Calculated properties

Compound  Case  Method  Nb–O coordination distance for the bound carboxyl group [Å]  Nb–oxo bond length [Å]  Nb–O(hydroxo) bond length [Å]  Nb–OH₂ distance [Å]
aqueous [NbO(C2H3O2)(OH)2(H2O)]  distorted octahedral, singlet, ligand bound by 2 carboxyl O; ligand, in any protonation state: acetate  B3LYP-D4/C-PCM with no outer waters  2.226  1.724  1.928  2.439